Al3Ta film grown by thermal ALD from successive TaCl5, AlI3 and H2 exposures, in that order, on Al-terminated Al3Ta(110), doses: 10 Pa for 2 s then 100 Pa for 10 s then 100 Pa for 10 s, with 5 s purges
functional: a mean-field microkinetic model on r2SCAN+rVV10//rev-vdW-DF2 (worse than guessing on published processes)
remark: this model missed its lab check; saturation is unsure, as dense layers rebuild the surface; no growth of Al3Ta, with solid Ta3I7 favoured; that may be false, as this functional puts deposition too far uphill; not yet steady
net Al deposition per ALD cycle at 200 °C: -0.013 atoms/nm²
net Ta deposition per ALD cycle at 200 °C: 0.00 atoms/nm²

NiAl-on-NiAl(110) thermal ALD (Al/Ni-terminated starting surface, Ni(CH2CHCH2)2 pulse, then Al(CH3)2Cl pulse, then H2 pulse), doses: 10 Pa for 2 s then 100 Pa for 10 s then 100 Pa for 10 s, with 5 s purges
functional: a mean-field microkinetic model on r2SCAN+rVV10//rev-vdW-DF2 (worse than guessing on published processes)
remark: this model missed its lab check; growth from the precursor alone may be false; the model has no sink for the precursor's carbon, so any that stays limits growth; growth, off the film's composition, with solid C favoured; the co-reactant alone keeps depositing its own metal
net Al deposition per ALD cycle at 400 °C: 10 atoms/nm²
net Ni deposition per ALD cycle at 400 °C: 1.7 atoms/nm²

Al3Ti growth on the Al-terminated Al3Ti(110) surface by thermal ALD with sequential pulses of Ti(N(CH3)2)4, AlI3 and finally H2, doses: 10 Pa for 2 s then 100 Pa for 10 s then 100 Pa for 10 s, with 5 s purges
functional: a mean-field microkinetic model on rev-vdW-DF2 (worse than guessing on published processes)
remark: this model missed its lab check; the model has no sink for the precursor's carbon, so any that stays limits growth; saturation is unsure, as dense layers rebuild the surface; no growth of Al3Ti, with solid TiC favoured; that may be false, as this functional puts deposition too far uphill
net Al deposition per ALD cycle at 200 °C: 0.00 atoms/nm²
net Ti deposition per ALD cycle at 200 °C: 0.00 atoms/nm²

thermal atomic layer deposition of RhAl on the Al/Rh-terminated RhAl(110) surface with RhCl3 followed by Al(N(CH3)2)3 and finally H2, doses: 10 Pa for 2 s then 100 Pa for 10 s then 100 Pa for 10 s, with 5 s purges
functional: a mean-field microkinetic model on optB88-vdW//rev-vdW-DF2 (worse than guessing on published processes)
remark: this model missed its lab check; growth from the precursor alone may be false; saturation is unsure, as dense layers rebuild the surface; unlimited, CVD-like growth from an endless supply of gas; the amount may depend on the film's assumed reach
net Al deposition per ALD cycle at 300 °C: 110 atoms/nm²
net Rh deposition per ALD cycle at 300 °C: 110 atoms/nm²